1. PtSe3TeV, substitutional I on the Se site (site 3 of 3) in a sheet, doped with 16.7% iodine: PBEsol average DOS within approximately ±0.4 eV of the Fermi level 0.449 states/eV per atom, spin polarisation in the vicinity of the Fermi level 16.79 %, total spin magnetic moment of the cell 1.056 μB, maximum spin magnetic moment on a single atom 0.596 μB
2. CuPY, (11-20) slab, ~8 Å thick, indexed on the ordered crystal's axes, outermost Cu replaced by Au: TASK average DOS within approximately ±0.2 eV of the Fermi level 0.390 states/eV per atom
3. Ca2ZrO4 (space group Pbam), (100) surface, 5.7 Å film: HSE06 theoretical lowest direct band-gap energy E_dir 3.106 eV
4. Ca2Al2O5 (space group Ima2), Zr substituting for Al (4-fold site), 1 in 8: r2SCAN total spin magnetic moment of the cell 1 μB, maximum spin magnetic moment on a single atom 0.208 μB
5. monoclinic CoGeLi2S4 (space group Pc, monoclinic), substitutional P on the S site (site 1 of 4), sublattice concentration 1/16: HSE06 energy of substitution 2.55 eV
6. Y8PtSe3S4 (space group R-3m): r2SCAN average DOS within approximately ±0.4 eV of the Fermi level 0.448 states/eV per atom
7. pseudo-hollandite Cr5Se8Tl, neutral Se-site vacancy (site 4 of 4), 28 atoms per supercell, pure elements as reference: PBEsol (remark: doubtful: it relaxed to a cell whose proportions differ from the given one's by over 8%) formation energy E_f 2.52 eV
8. triclinic C6Ge5Si3 (space group P1, triclinic): LDA average DOS within approximately ±0.4 eV of the Fermi level 0.103 states/eV per atom
9. orthorhombic Bi10O12Se9Sn2 (space group Amm2, orthorhombic), pair arrangement: intermediate: mBEEF (remark: doubtful: it includes the strain energy of another functional's geometry) pair interaction energy E_int (negative values indicate attraction) -0.093 eV
10. rhombohedral AlPSZn(11-20) surface (space group R3m, rhombohedral), 17.2 Å thick: PBEsol surface formation energy 0.75 J m-2
11. rhombohedral BeS5Zn4 (space group R3m, rhombohedral): r2SCAN length of lattice vector a 3.740 Å, lattice constant c 45.94 Å
12. MgLaSc2Pd4 (space group R-3m), Ta substituting for Sc, 1 in 8: r2SCAN energy of substitution 1.90 eV
13. Sr4BiBr5 (space group C2/m): PBEsol (remark: without LO-TO splitting) maximum zone-center phonon frequency (no LO-TO splitting) 150 cm⁻¹
14. trigonal Cu4Sc3Sn2 (space group P31m, trigonal), substitutional Pt on the Cu site (9-fold site), sublattice concentration 1/12: N12 (remark: doubtful: it includes the strain energy of another functional's geometry) energy of substitution -1.15 eV
15. monoclinic S3Se4TeTi2Zr2 (space group Pm, monoclinic): r2SCAN+rVV10 theoretical bandgap 0.00 eV
16. hexagonal GaTe, substitutional S on the Te site, sublattice concentration 1/16: rVV10 energy of substitution -0.54 eV